B2GP-PLYP-D3(BJ)//ωB97X-D3(BJ) gives the gas-phase bond fission of SiHFBrI yielding SiHFI + Br (remark: not checked against measurements) a bond strength (BDE, 0 K) of 3.94 eV.
DFT-HSE06 predicts that the Na<sub>Mg</sub> defect in rocksalt MgO (in its lowest form at each charge) (remark: the supercell may bias an open shell's anisotropy; not checked against measurements) has a change in defect formation energy at -1.5% volumetric strain under hydrostatic deformation, charge state 0 of 90 meV, a change in defect formation energy at +1.5% volumetric strain under hydrostatic deformation, charge state 0 of -91 meV, a ΔE<sub>f</sub> at -2% biaxial strain in the (001) plane, lowest-energy defect orientation, q = 0 of 172 meV, a ΔE<sub>f</sub> at +2% biaxial strain in the (001) plane, lowest-energy defect orientation, q = 0 of -171 meV, a change in defect formation energy at -1% strain under uniaxial stress along [110] for charge state 0, most favorable orientation of 11 meV and a change in defect formation energy at +1% strain under uniaxial stress along [110] for charge state 0, most favorable orientation of -63 meV.
HSE06 ΔSCF on HSE06+D3(BJ) geometries gives an N atom (bonded to 3 B at 1.44 Å; 5.1 Å into the h-BN from the interface) in a stack of h-BN on monolayer WSe2 (remark: atoms' shifts narrowly missed their lab check; one small model of the interface) a core-level N 1s binding-energy shift (relative to the mean line inside the h-BN) of 0.00 eV.
r²SCAN+rVV10 predicts that one Sc atom on free-standing monolayer h-BN with a single B vacancy (at the transition state for passing through) has a distortion energy of the sheet of 1.54 eV.
rev-vdW-DF2 on r²SCAN+rVV10 geometries predicts that one HCl molecule in amorphous SiO2 (at one cell's bottleneck, in a ring of 9 Si and 9 O atoms, centred 2.51 Å from the nearest atom of the undisturbed glass, closest contact H to O 1.70 Å) (remark: not checked against measurements; a learned potential made the glass) has an overall permeation barrier along the optimal minimum-energy path (MEP) through the glass, referenced to the isolated gas species of 0.23 eV and an E<sub>a</sub> for diffusion (highest transition state on the easiest route through the glass vs. the most stable site) of 0.61 eV.
r²SCAN+rVV10 predicts that the etch step (*Si)(*SiH)2SiF + H2O(g) → (*Si)(*SiH)SiF(OH) + *SiH2 (H2O breaking the Si-Si chain bond) on Si(110), with one H on each top Si atom (1.25 nm² cell) (remark: its k-points omit Γ, so the gap may be too wide) has a slab HOMO energy vs. vacuum before the reaction step of -5.45 eV and a lowest unoccupied level of the slab relative to the vacuum level before reaction of -3.37 eV.
r²SCAN+rVV10//rev-vdW-DF2 predicts that adsorbed cyclo[CCHCHCHCHCH] on the Si-terminated tetragonal MoSi<sub>2</sub>(112) surface (remark: the same calculation in rev-vdW-DF2 missed its lab check) has a ΔE<sub>form</sub> (ref. CH<sub>4</sub>(g) and H<sub>2</sub>(g)) of 6.53 eV.
DD-PBE0 + transition-state theory with r²SCAN prefactors gives molecular H<sub>2</sub> trapped interstitially in an amorphous In/Ga/Zn oxide, In:Ga:Zn = 3:2:1 (mean over sites beside voids) (remark: a learned potential made the glass; not checked against measurements) a log10 k for the minimum-barrier hop of H<sub>2</sub> to a new site (k in s⁻¹), q = 0, at 100 °C of -3.2, a log10 k for the minimum-barrier hop of H<sub>2</sub> to a new site (k in s⁻¹), q = 0, at 250 °C of 1.2 and a log10 k for the minimum-barrier hop of H<sub>2</sub> to a new site (k in s⁻¹), q = 0, at 400 °C of 3.7.